rev-vdW-DF2 gives the band of the symmetric N-H stretch of weakly hydrogen-bonded NH2 bonded to Si (one mode per cell) at the reacting site before the step N-H* + SiCl4 → N-SiCl3* + HCl on β-Si3N4(0001) with surface densities of 6.0 nm⁻² for NH2 and 6.0 nm⁻² for NH (1.5 nm² surface cell) (remark: such values missed their lab check in r2SCAN+rVV10) an ω_harm of 3392 cm⁻¹.